Computed values

Calculations on orthorhombic Si4C3Ge in Pmm2 (+2% (001) biaxial strain) with r2SCAN+SOC yield a DOS near E_F (about ±0.2 eV) of 0.089 states/eV per atom and an average in-plane stress (tensile positive) of 5.192 GPa.

With r²SCAN, we obtain for MgCdSn2Bi4 in I-4 a DOS near E_F (about ±0.2 eV) of 0.028 states/eV per atom.

With OFR2, we obtain for trigonal V5Mo in P-3m1 (+1.2% (0001) biaxial strain) a DOS near E_F (about ±0.2 eV) of 1.407 states/eV per atom and an average in-plane stress (tensile positive) of 1.502 GPa.

With HSE06, we obtain for ReVB2 in Amm2 a DOS near E_F (about ±0.2 eV) of 0.356 states/eV per atom, an average electron speed at the Fermi level of 6.002 10⁵ m/s, a Voigt–Reuss–Hill shear modulus of 232.7 GPa, a Young's modulus (Voigt–Reuss–Hill average) of 572.8 GPa, a ν (Hill average) of 0.231 and a longitudinal sound speed in the polycrystalline material of 7.580 km s⁻¹.

Calculations on monoclinic ordered GeS0.5Te1.5 in Cm with rVV10 yield a DOS near E_F (about ±0.2 eV) of 0.422 states/eV per atom.

Calculations on cubic V6ZnAu in Pm-3 with r2SCAN+rVV10 yield a DOS near E_F (about ±0.2 eV) of 1.118 states/eV per atom, a spin polarization near E_F of 28.89 % and a highest spin magnetic moment among all atomic sites of 0.424 μ_B.

With optB86b-vdW, we obtain for orthorhombic AgSn4 in Ccce a DOS near E_F (about ±0.2 eV) of 0.493 states/eV per atom.

Calculations on tetragonal TiMo5Sb2 in P-4m2 with r2SCAN+SOC yield a DOS near E_F (about ±0.2 eV) of 0.533 states/eV per atom.

With PBEsol, we obtain for cubic NiCu in Pm-3m (constrained to the PdCu lattice) a DOS near E_F (about ±0.2 eV) of 1.854 states/eV per atom, an average electron speed at the Fermi level of 1.646 10⁵ m/s, a spin polarization near E_F of -50.71 % and a highest spin magnetic moment among all atomic sites of 0.204 μ_B.

Calculations on tetragonal Hf2Pd3Ag in P4mm (-0.5% strain applied along the [001] axis) with PBEsol yield a DOS near E_F (about ±0.2 eV) of 0.373 states/eV per atom, an E(ε) − E(0) of 0.246 meV/atom and a uniaxial normal stress (compression negative) of -1.053 GPa.

Calculations on Ba2TiTaO6 in P4/mmm (on the lattice of Ba2AlTaO6) with SCAN yield a DOS near E_F (about ±0.2 eV) of 0.211 states/eV per atom.

Calculations on trigonal SrYPt2Zn2 in P-3m1 with HSE06 (remark: doubtful) yield a DOS near E_F (about ±0.2 eV) of 0.650 states/eV per atom.